Computed values

When monoclinic H2InFeO4 (Pm, monoclinic) is calculated with LDA (remark: doubtful), the conduction-band effective mass is 4.44 m_e.
When RuCu (Cmmm) is calculated with PBEsol, the E_form is 0.42 eV/atom.